First-principles data

## AlAs, gold interstitial migration, path: the lowest for long-range travel, charge +1
HSE06 results
remark: a rival form or path lies close; not checked against measurements
lowest principal value of the migration dipole tensor, P_saddle − ⟨P_ground⟩ with the ground state averaged over its orientations (positive when it dilates the lattice): -2.2 eV
intermediate principal value of the saddle-point elastic dipole tensor relative to the orientation-averaged ground state (positive = expansive): -1.3 eV
maximum eigenvalue of the elastic dipole difference P_saddle − ⟨P_gs⟩, with ⟨ ⟩ the average over orientations (positive = expansive): -1.3 eV

## HfZrO4 (Pc), Y_Zr-W_Hf, polar orthorhombic phase, Hf and Zr in alternate (001) planes, charge -1, spin 1, about C1 symmetry, nucleus: Zr with 7 O at 2.04 to 2.25 Å, 3.44 Å from the atom with the most spin
HSE06 results
spin-up minus spin-down electron count in the atom's Voronoi cell: 0.005 electrons
s-orbital spin population in the atom's PAW sphere: 0.002 electrons
atomic d spin population ρ_d (PAW sphere): 0.003 electrons

## clean (100) surface of germanium with p(2×2) ordering of buckled dimers, surface Ge atom (bonded to 3 Ge, and to O of the adsorbate; 0.7 Å below the adsorbate-free surface's top heavy atom) beside intact adsorbed AlMe2(OiPr), surface concentration Γ = 0.78 nm⁻²
r2SCAN on r2SCAN+rVV10 geometries results
initial-state Bader charge of Ge (no core hole): 0.40 e
Bader charge on Ge in the core-hole state, including the charge of the hole: 0.21 e

## reaction Ru(PhEt)(chd)* → Ru(chd)* + PhEt* on Ru(0001) precovered with 3.8 NH per nm², 1.59 nm² cell, PhEt: ethylbenzene, chd: 1,3-cyclohexadiene
harmonic transition-state theory on r2SCAN+rVV10//rev-vdW-DF2 results
remark: the same calculation in rev-vdW-DF2 missed its lab check on clean surfaces' barriers; may be too fast, as any rise to the separated fragments isn't counted
log10 of the rate constant of the forward reaction in s⁻¹ at 200 °C: 0.7
log10 of the rate constant of the forward reaction in s⁻¹ at 300 °C: 2.8
log10 of the rate constant of the forward reaction in s⁻¹ at 400 °C: 4.3

## parallel bilayer of GaSe-type AlSe on ZrS2 midway between AbC AbbA and AbC BccB stacking, registry given bottom first, anions in caps, strained to a shared lattice constant a
HSE06-D3(BJ) on r2SCAN+rVV10 geometries results
remark: not checked against measurements; sensitive to the layer spacing, which this method didn't relax
energy relative to AbC AbbA stacking: 28.77 meV per unit cell

## rutile SnO2 (P42/mnm), Cd on Sn's site, charge +1, spin 3/2, about C1 symmetry, nucleus: Sn with 6 O at 2.05 to 2.07 Å, 3.77 Å from the atom with the most spin, mean of 2 alike
r2SCAN on HSE06 geometries results
spin-up minus spin-down electron count in the atom's Voronoi cell: -0.002 electrons

## F-43m SiGe containing 3.7×10²⁰ cm⁻³ of Cd_Si defects (1.56% of Si sites), non-SOC calculation, ordered alloy host at its undoped r2SCAN lattice constants, periodic neutral impurity array
TASK on r2SCAN geometries results
remark: not checked against measurements; its carriers are neither clearly free nor bound
change in CBM energy due to doping, with the host atom cores as reference: 0.037 eV
retained spectral weight at the conduction band minimum (CBM): 98 %
Cd share of the CB edge: 0.3 %
spin splitting at the bottom of the conduction band (E_minority − E_majority): 0.003 eV

## Cu2O (Pn-3m), Zn on Cu's site next to interstitial H, charge 0, atom: Zn with 1 H at 1.62 Å and 2 O at 1.91 to 1.95 Å, part of the defect
r²SCAN results
ground-state partial charge on zinc from Bader analysis: 0.99 e